DFT results

hydrogen interstitial in the subsurface region of tetragonal MoSi2(112) (Si-terminated), 1.2 H/nm², most stable site at a depth of 2.15–4.3 Å
functional: rev-vdW-DF2
height of H above the clean surface's top atoms: -3.52 Å
distance from H to the nearest Si: 1.77 Å
distance from H to the nearest Mo: 1.83 Å
Bader charge of H: -0.55 e

subsurface H interstitial in NiAl(110) (Al/Ni termination), H adlayer at 10.0 at./nm² (7 at./cell), most weakly held atom buried at its energetically preferred site 2.15–4.3 Å down, rest of the layer still on the surface
functional: rev-vdW-DF2
height of H above the clean surface's top atoms: -3.13 Å
distance from H to the nearest Ni: 1.60 Å
distance from H to the nearest other H of the layer: 4.29 Å
Bader charge of H: -0.60 e

subsurface interstitial H under the Co/Si-terminated CoSi2(110) surface, 1.2 H atoms/nm², most stable site up to 2.15 Å deep
functional: rev-vdW-DF2
height of H above the clean surface's top atoms: -0.96 Å
distance from H to the nearest Co: 1.49 Å
distance from H to the nearest Si: 1.93 Å
Bader charge of H: -0.27 e

hydrogen atom adsorbed on the Al termination of Al3Ta(110), 1.4 H/nm², most stable site
functional: rev-vdW-DF2
height of H above the clean surface's top atoms: 1.20 Å
distance from H to the nearest Al: 1.81 Å
Bader charge of H: -0.83 e

H/NiSi(111) (Ni–Si-terminated surface), axes b < a < c, the most weakly bound atom of an adsorbed layer of 10.4 H atoms/nm² (8 per cell), with the others left on the surface, most stable site
functional: rev-vdW-DF2
remark: metastable, as a structure with two adatoms bonded lies lower
height of H above the clean surface's top atoms: 1.30 Å
distance from H to the nearest Si: 1.51 Å
distance from H to the nearest other H of the layer: 2.36 Å
Bader charge of H: -0.56 e

subsurface interstitial H under the W(110) surface, 1.8 H atoms/nm², most stable site 2.15 to 4.3 Å deep
functional: rev-vdW-DF2
height of H above the clean surface's top atoms: -3.82 Å
distance from H to the nearest W: 1.84 Å
Bader charge of H: -0.50 e

subsurface interstitial H under the Mo(110) surface, the most weakly bound atom of an adsorbed layer of 10.7 H atoms/nm² (6 per cell), with the others left on the surface, most stable site 2.15 to 4.3 Å deep
functional: rev-vdW-DF2
height of H above the clean surface's top atoms: -3.23 Å
distance from H to the nearest Mo: 1.84 Å
distance from H to the nearest other H of the layer: 4.80 Å
Bader charge of H: -0.48 e

saddle-point configuration for an inward H hop at the (Al,Ir)-terminated IrAl(110) surface, H coverage 9.8 nm⁻² (5 per cell), least strongly bound atom between its lowest-energy surface and subsurface (depth ≤ 2.15 Å) sites, others stay on the surface
functional: rev-vdW-DF2
remark: the saddle leads to a state with another adatom moved
height of H above the clean surface's top atoms: -0.60 Å
distance from H to the nearest Ir: 1.76 Å
distance from H to the nearest Al: 1.91 Å
distance from H to the nearest other H of the layer: 3.06 Å
Bader charge of H: -0.37 e

H absorbed interstitially just under the (111) surface of Pt, 7 H* per cell, areal density 14.8 nm⁻², weakest-binding one moved to its minimum-energy site in the first 2.15 Å under the surface, other H* staying adsorbed
functional: rev-vdW-DF2
height of H above the clean surface's top atoms: -1.40 Å
distance from H to the nearest Pt: 1.85 Å
distance from H to the nearest other H of the layer: 3.06 Å
Bader charge of H: 0.02 e

atomic H on the Ru(0001) surface, the most weakly bound atom of an adsorbed layer of 10.5 H atoms/nm² (6 per cell), with the others left on the surface, most stable site
functional: rev-vdW-DF2
remark: metastable, as a structure with another adatom moved lies lower
height of H above the clean surface's top atoms: 1.11 Å
distance from H to the nearest Ru: 1.88 Å
distance from H to the nearest other H of the layer: 2.72 Å
Bader charge of H: -0.22 e